Crystal & Space group & System & Method & Remark & Result \\
\hline
BaV3O8 & P2_1/m & Pd_V defect (site 3 of 3), 1 out of 12 & r²SCAN+D3(BJ) & - & calculated widest gap near the Fermi level 0.817 eV; calculated gap between filled and empty levels 0.000 eV \\
Ta5W4Zn & - & (101) film, about 13 Å thick ({510} on the underlying cubic axes), with Hf for the outermost Ta & HISS & - & calculated band gap 0.00 eV \\
BaRh2F12 & P-1 & two-dimensional structure, 2-layer & r²SCAN+D3(BJ) & - & electron affinity 8.57 eV \\
Y6GaTe5 & C2/m & La substituting for Y (site 1 of 2), 1 in 18 & DFT-HSE06 & - & density of states within about 0.4 eV of the Fermi level 0.367 states/eV per atom \\
Pb3Sn2HgSe6 & P-1 & - & DFT-PBEsol & - & density of states within about 0.4 eV of the Fermi level 0.197 states/eV per atom \\
WCr7 & R-3m & neutral V_Cr defect (next to 7 Cr and 1 W), 32-atom supercell, Cr-rich conditions & DFT-PBEsol & doubtful: the cells may be in different spin or electronic states, so their differences needn't come from the stated change & defect formation energy 2.93 eV \\
ordered Cs0.4Li0.6Br & C2/m & (010) surface plane, 6.5 Å thick layer & DFT-r2SCAN & - & surface energy 0.19 J/m² \\
Sr4HfCoO8 & Cmmm & neutral V_O defect (next to 1 Co), periodic cell with 28 atoms & HISS & doubtful & calculated widest gap near the Fermi level 2.777 eV \\
MgLaSn & I4/mmm & (100) surface, 4.5 Å film & SOGGA & - & work function 3.03 eV \\
MgSO4 & I-4 & Se substituting for S, 1 in 4 & DFT-PBEsol & - & onset of strong absorption (10 per μm) 6.053 eV; reflectance at 589 nm 4.195 %; refractive index at 589 nm 1.515; extinction coefficient at 589 nm 0.000; refractive index at 193 nm 1.405; extinction coefficient at 193 nm 0.483 \\
ordered WSe0.5Te1.5 & P-3m1 & - & DD-r²SCANH & - & calculated widest gap near the Fermi level 0.838 eV; calculated gap between filled and empty levels 0.838 eV \\
Au2Ag3 & Immm & (001) surface plane, 7.2 Å thick layer & DFT-r2SCAN & - & mean distance to the nearest neighbour 2.820 Å; distance between the film's outermost nuclei 5.625 Å; shortest distance between two atoms 2.813 Å \\
HfPdCu & P4/mmm & - & DFT-PBEsol & - & lowest optical phonon at the zone centre (negative if imaginary) 78.21 cm⁻¹ \\
Co6Pd & I4/mmm & (100) surface plane, 3.8 Å thick layer & PBEsol+DMFT & - & largest lasting moment of a d shell in the paramagnet 1.615 μB; largest instantaneous moment of a d shell 1.873 μB; mass enhancement of the quasiparticles 4.341 \\
InNiF6 & R-3 & Cd_In defect, 1 out of 4 & DFT-r2SCAN & - & mean distance from the doped site to its 6 nearest neighbours 2.211 Å \\
MgCu5 & P6/mmm & Mn_Mg defect, 1 out of 6 & DFT-PBEsol & - & density of states within about 0.4 eV of the Fermi level 0.357 states/eV per atom; spin polarisation near the Fermi level -8.27 %; net spin moment of the cell 4.285 μB; largest spin moment on one atom 4.167 μB \\
ZrNiGa & P-62m & (10-10) surface plane, 5.9 Å thick layer & r²SCAN+SOC & - & density of states within about 0.2 eV of the Fermi level 0.959 states/eV per atom \\
NaCd4As3 & R-3m & Hg_Cd defect (3-fold site), 1 out of 16 & DFT-r2SCAN & - & lattice constant a 4.482 Å; lattice constant c 34.03 Å; mean distance from the doped site to its 3 nearest neighbours 2.636 Å; change in volume per atom 0.412 % \\
phi-AgIn2 & - & - & DFT-PBEsol & - & density of states within about 0.4 eV of the Fermi level 0.379 states/eV per atom \\
SnPo & F-43m & (110) surface, 7.6 Å film & HSE12 & - & calculated band gap 0.84 eV \\
Rh3In & Pmmn & (100) surface plane, 9.0 Å thick layer & optB88-vdW & - & work function 4.76 eV \\
Y3CuO & Cmcm & - & HSEsol & - & density of states within about 0.4 eV of the Fermi level 0.615 states/eV per atom \\
KNaCdSnS4 & C2 & - & TPSSh & - & calculated band gap 2.87 eV \\
TiFeP & P-62m & (10-10) surface plane, 5.1 Å thick layer & DFT-r2SCAN & doubtful: the reference from which the result counts may be unsound & surface energy 2.20 J/m² \\
CsFe2S3 & C2/m & neutral V_Fe defect, 24-atom supercell, referenced to the pure elements & DFT-HSE06 & doubtful: it includes the strain energy of another functional's geometry & defect formation energy 3.63 eV \\
Ru3CoAl4 & - & slab cut parallel to the (100) plane, around 8 Å thick, {110} surface in the parent cubic setting, substitutional Ni on the outermost Al sites & DFT-HSE06 & - & calculated band gap 0.00 eV \\
MgCdZn4O6 & Pm & - & DFT-r2SCAN & - & lattice constant a 5.668 Å; lattice constant b 3.270 Å; lattice constant c 8.068 Å \\
Y2IrNi & P4/mmm & neutral Ir-on-Ni antisite, 32-atom cell, from the pure elements & vdW-DF-cx & doubtful: it includes the strain energy of another functional's geometry & defect formation energy -0.94 eV \\
aluminum chloride & R-3 & two-dimensional structure, 4-layer & HSE06+D3 & - & ionization potential 8.91 eV \\
Pd4AuSn & C2/m & - & DFT-PBEsol & - & density of states within about 0.2 eV of the Fermi level 0.425 states/eV per atom; shear modulus (Hill average) 48.27 GPa; Young's modulus (Hill average) 133.0 GPa; Poisson's ratio (Hill average) 0.378; longitudinal speed of sound in a polycrystal 4.338 km/s; transverse speed of sound in a polycrystal 1.923 km/s \\
Nb3ReSe8 & Cm & - & DFT-PBEsol & - & density of states within about 0.4 eV of the Fermi level 0.444 states/eV per atom; largest spin moment on one atom 0.000 μB \\
ordered Hf0.5Ti4.5Ge3 & P312 & neutral V_Ti defect (site 4 of 4), periodic cell with 32 atoms & DFT-r2SCAN & - & density of states within about 0.4 eV of the Fermi level 0.696 states/eV per atom \\